DFT results

| compound | symmetry | functional | volume [Å³ per atom] |
|---|---|---|---|
| AgAuCu2In8 | P422 | PBEsol | 20.3 |